Computed values

## Zr3TiRh2 in P4mm, tetragonal
r²SCAN results
enthalpy of formation: -0.6 eV per atom

## Mn2Rh5ZnB2 in P4/mbm, tetragonal
r²SCAN results
density of states at the Fermi energy: 0.32 per eV per atom

## C30H12F6N2O2S4 in P-1, triclinic
r²SCAN+rVV10 results
magnitude of CQ(N): 4.25 MHz
max. NQR freq. (N): 3.31 MHz

## Y2NiCu2 in C2/m, monoclinic
r²SCAN results
remark: metallic, and in good metals electrons carry most of the heat
ratio of bulk modulus to shear modulus: 3.03
P-wave velocity VP: 3.82 km s⁻¹
transverse wave speed cT: 1.83 km s⁻¹
Debye sound velocity vD: 2.06 km s⁻¹
Debye temperature θD: 230 K
glass limit of κ_lat: 0.58 W m-1 K-1

## C6H13FO5 in P21
r²SCAN+rVV10 results
enthalpy of formation: -0.6 eV per atom

## Sr2Ga3Si in Fmmm, orthorhombic
r²SCAN results
elastic modulus c11: 149 GPa
elastic modulus c12: 12.3 GPa
elastic modulus c13: 28.1 GPa
elastic modulus c22: 92.1 GPa
elastic modulus c23: 13.0 GPa
elastic modulus c33: 150 GPa

## TaNb14Zn in P4/mmm, tetragonal
r²SCAN results
real part of the relative permittivity at 633 nm: -14
dielectric loss factor ε″ at 633 nm wavelength: 24

## Cs2TlCd2Br7 in I4/mmm, tetragonal
r²SCAN+rVV10 shifted to the HSE06 gap results
static index of refraction (electronic only): 1.91
ε_inf: 3.65
n(589 nm): 1.97
birefringence in the long-wavelength limit: 0.004
Δn(589 nm): 0.002
Abbe number (νd): 18

## TiAuZn4 in P6/mmm, hexagonal
r²SCAN results
reflection dip wavelength λ_dip: 460 nm
reflectivity at the bottom of the spectral dip: 40 %

## RbAlTi3O8 in Cm, monoclinic
r²SCAN results
enthalpy of formation: -3.2 eV per atom

## AgGeCl3 in R3c
HSE06 results
calculated bandgap energy: 4.0 eV

## Sr2AlO3F in P4/nmm, tetragonal
r²SCAN results
NN Al–O separation: 1.81 Å
NN Sr–O separation: 2.49 Å
NN Sr–F separation: 2.54 Å

## Hf3Te4 in C2/m, monoclinic
r²SCAN+rVV10 results
mean imaginary part of the interband dielectric function from 800 to 2500 nm: 22

## ferric arsenate in P-1, triclinic
r²SCAN+U results
bulk modulus B0: 37 GPa

## CuPtO4 in I4_1md, tetragonal
HSE06 results
calculated single-spin-channel band gap: 1.67 eV

## La4GeBiTe2 in P2/m, monoclinic
r²SCAN+rVV10 results
width of the hyperbolic region: 0.00 eV
mean imaginary part of the interband dielectric function from 800 to 2500 nm: 3.2